Computed values

Calculations on Mg2ZnHg3O6 (C2/m) with MACE-MPA-0 (machine-learned potential) (remark: without LO-TO splitting) yield a highest Γ-point phonon frequency of 626 1/cm.
With r2SCAN, we obtain for trigonal Al2Bi3O9Ru (P-3m1) a DOS within ~0.4 eV of E_F of 0.207 states/eV per atom, a spin polarisation near the Fermi level of -81.96 % and a largest atomic spin magnetic moment of 0.707 μ_B.